N on O's site near the interface of amorphous SiO$_{2}$ on amorphous InGaZnO$_{4}$ (model 2), 1.5 Å into the a-InGaZnO$_{4}$ from interface 1 | TASK (remark: one site in one model; shallow levels aren't counted) | stable charge state at the VBM of amorphous InGaZnO$_{4}$: 3 e | equilibrium charge state at E$_{F}$ = E$_{C}$ in a-InGaZnO$_{4}$: -1 e